PET-OMat-S (machine-learned potential) run on CrSnS₄ (space group Cmmm, no. 65) (remark: without LO-TO splitting) finished: highest zone-center phonon frequency = 346 cm⁻¹
r²SCAN run on hexagonal rhenium diboride, at 3 GPa finished: density of states within about 0.2 eV of the Fermi level = 0.196 states/eV per atom, melting point = 2640 K [experiment: ReB2 (P63/mmc) at ambient pressure: melting point 2400 °C]
optB88-vdW run on ordered W₀.₅Mo₀.₅STe (space group P3m1, no. 156), [11̄00], [0001] shear strain component = +6.75% finished: energy relative to the unstrained cell = 1.807 meV/atom, shear stress = -0.061 GPa
PBE+U run on Cr₂ZrO₅ (space group Cmcm, no. 63) finished: largest spin moment on one atom = 2.950 μB